B1 MgO, interstitial Be atom (Be_i), in the lowest-energy configuration along its migration path / DFT-r2SCAN (remark: not checked against measurements) / isotropic principal value of the elastic dipole (positive if it expands the crystal) (charge +2, Fermi level at the valence band top): 12.0 eV
reaction Ti(N(CH3)2)4* → Ti(N(CH3)2)3* + N(CH3)2* on Si-terminated C54-TiSi2(111) precovered with 7.7 CH3 per nm², in-plane cell area 1.82 nm² / rev-vdW-DF2 (remark: this method missed its lab check on clean surfaces' barriers; the barrier may be too high, as the path starts above the reactants' lowest state; the surface itself rearranges; the layer rearranges into a higher form than its reference, and a lower one may exist; the clean surface was searched harder than the layer; it binds differently on the clean surface) / energy of the transition state less that on the clean surface, both relative to the gas: 3.30 eV
gaseous S(NEtMe)2, name: bis(ethylmethylamido)sulfur / binary-encounter-Bethe (BEB) theory on G0W0 levels//ωB97X-D3(BJ) (remark: not checked against measurements) / electron energy at the peak of the ionization cross section: 72 eV
an extra W atom in amorphous Si2N2O, charge 0, mean over cells' lowest sites / HSE06 on r²SCAN geometries (remark: not checked against measurements; a learned potential made the glass; the guest binds to a flaw of the glass in some cells) / solution energy (against a free W atom): -4.01 eV